{"formula": "threefold-coordinated Si with two C and one O neighbours near the SiO₂/3C-SiC(001) interface", "case": "0.8 Å into the 3C-SiC from interface 1, total charge 0, reaction: Si• + HF → Si-F + H", "xc": "HSE06", "remark": "one path at one site in one model; not checked against measurements", "reaction energy for infinitely separated reactants and products [eV]": 0.51}